According to transition-state theory on rev-vdW-DF2//r²SCAN+rVV10, the reaction O-H* + Hf(OtBu)4 → O-Hf(OtBu)3* + tBuOH (Hf(OtBu)4 = tetrakis(tert-butoxo)hafnium) at a full inhibitor layer of aniline (bound by aniline + OH* → C6H6N* + H2O; 4.2 per nm²) on a-HfO2 slab with 6.7 surface OH per nm² (1.19 nm² supercell, gas pressure 10 Pa) (remark: not checked against measurements; a surface atom is drawn up, over an unknown barrier; an unconfirmed saddle; crowded by its periodic images; one patch of a glass that a learned potential made; with estimated vibrations) has an Arrhenius activation energy E_a with the adsorbed state as initial state, T = 250 °C of 2.35 eV and a common logarithm of the forward reaction rate coefficient (per second, from the adsorbed state) at 250 °C of -13.9. According to r²SCAN ΔSCF on r²SCAN+rVV10 geometries, a C atom (bonded to N and 3 C) of intact adsorbed tBuNH2 on pristine NiAl(110) (1.08 nm⁻² coverage) (remark: not checked against measurements; the hole is probably overscreened in this small cell) has a core-level C 1s binding-energy shift (relative to C bonded to N and 3 C in gaseous tBuNH2, after adding the adsorbate-free surface's work function) of 0.06 eV and a final-state (screening) part of the C 1s shift (relative to C bonded to N and 3 C in gaseous tBuNH2, after adding the adsorbate-free surface's work function) of -1.80 eV. According to r²SCAN+rVV10, C2H4 on clean AlN(10-10) (associative (non-dissociative) adsorption at 1.08 nm⁻²) has a shortest adsorbate–surface C–Al distance of 1.97 Å, a shortest adsorbate–surface C–N distance of 1.52 Å, a largest C-C bond length change, adsorbed minus free molecule of 0.223 Å and a largest change in C-H bond length on adsorption of 0.014 Å. At the harmonic transition-state theory on RPBE//rev-vdW-DF2 level, the reaction Rh(acac)2* → Rh(acac)* + acac* on Rh(211) (acac: acetylacetonate) shows a base-10 logarithm of the forward reaction rate constant in s⁻¹ at 200 °C of 7.9, a base-10 logarithm of the forward reaction rate constant in s⁻¹ at 300 °C of 8.8, a base-10 logarithm of the forward reaction rate constant in s⁻¹ at 400 °C of 9.4 and a common logarithm of the rate constant of the back reaction in s⁻¹ per site, at 300 °C and unit coverages of 4.4. According to LDA on r²SCAN+rVV10 geometries, a free-standing (101) film of 7 cation layers cut from non-polar orthorhombic (Pbcn) Hf0.5Zr0.5O2 (indexed on a 4.9 × 5.7 × 5.2 Å cell, Hf and Zr in alternate planes, bare) (remark: not checked against measurements) has a surface energy (mean of both faces) of 1.69 J m-2, an energy above the bulk monoclinic (P21/c) polymorph of 811.5 meV per cation, an E_rel of the parent crystal (reference: bulk monoclinic P21/c) of 194.4 meV per cation and a magnitude of the vacuum-level step across the film of 0.00 eV. At the HISS level, an O vacancy near the interface of amorphous ZrO2 on amorphous Al2O3 (0.6 Å into the amorphous ZrO2 from interface 2, at a site bonded to 1 Al + 3 Zr) (remark: one site in one model; a nearby site is lower; a lower state of another sort isn't counted; a lower structure may be missing; the same calculation in HSE06 missed its lab check) shows an effective U for charge state +1 of -0.05 eV. According to BEEF-vdW on rescaled rev-vdW-DF2 geometries, fluorine incorporated at one aluminum lattice site in the surface plane of Al-terminated gamma-phase TiAl(110) (indexed on the four-atom unit cell, F moves off-site on relaxation) (remark: the same calculation in rev-vdW-DF2 missed its lab check on pure metals) has an energy to replace one aluminum atom with fluorine, referred to gaseous HF less half a molecule of H2 and to solid aluminum of -0.42 eV and a solute segregation energy (zero at the corresponding site 5.5 Å deep, negative where this site is more stable) of -2.25 eV. At the LAK ΔSCF on r²SCAN geometries level, an O atom (bonded to 2 Hf at 1.97 to 2.01 Å and 1 Ti at 2.04 Å; 2.0 Å into the amorphous HfO2 from the electrode's outer plane) in a stack of amorphous HfO2 and amorphous SiO2 between TiN(001) electrodes with 1.7 more O per nm² (remark: atoms' shifts narrowly missed their lab check; one small model of the interface; the shift's zero is unsure by a few tenths of an eV) shows an O 1s XPS chemical shift referenced to the average binding energy of amorphous HfO2 sites 3 to 5.5 Å from the metal of -0.54 eV. According to r2SCAN, fluorine incorporated in place of oxygen in an amorphous InGaZnO4 network quenched at 270 kelvin per picosecond (substituting for O that had bonds to Ga (1.84 Å), Zn (2.05 and 2.18 Å) and In (2.14 Å), n-type limit (E_F at CBM), ½F2 and ½O2 reservoirs) (remark: a learned potential made the glass; not checked against measurements; one site in one model; in a larger cell the conduction band may take its electrons) has a formation energy at charge -1 of 1.29 eV. According to transition-state theory on r²SCAN+rVV10, the reaction Al-O + H2 → Al-H + H-O of one molecule with one Al-O bond in glassy Al2O3 (attack on Al bonded to 5 O, cleaving one typical 1.79 Å bond to O that links 3 Al, at 121° and 129° to that bond) (remark: not checked against measurements; a learned potential made the glass; the search is unsure in glasses with a metal; includes the molecule's move from another atom, where it may react more easily; rough, as the saddle's unstable mode wasn't resolved; the attacked bond doesn't fully break; a higher saddle may lie on the way; no tunnelling or back reaction) has a log₁₀ k (k in s⁻¹, from the reactant complex, 400 °C) of 0.2 and a log₁₀ k (k in s⁻¹, from the reactant complex, 900 °C) of 5.5. According to rev-vdW-DF2, Ta in place of one Al atom in the top plane of the Al(111) surface has a Δz of Ta from the topmost clean-surface atoms (positive outward) of -0.24 Å, a Ta off-centering distance of 0.24 Å, a shortest Ta–Al distance of 2.72 Å, a QTAIM charge of Ta of -0.73 e and a largest atomic displacement in the host lattice of 0.07 Å. At the r²SCAN ΔSCF on r²SCAN+rVV10 geometries level, a Hf atom (bonded to 4 O, and to 2 O of the surface) of intact adsorbed Hf(OMe)4 on Mo(110)-(2×1)-O (θ = 1/2, 3-fold hollow sites) (0.89 nm⁻² coverage) (remark: its lab check passed, but had no case like this; its calibration, in a metal, may not carry over; less sure for a transition metal in a compound) shows a Hf 4f7/2 core-electron binding energy (CEBE) from E_F on a scale anchored to one measured line of 16.26 eV.